Simulation summary

Within PBEsol, AlGa10P12Sb [#1] is found to have an energy of mixing from Ga5AlP6 and Ga5SbP6 in the Cm structure of 12.42 meV/atom.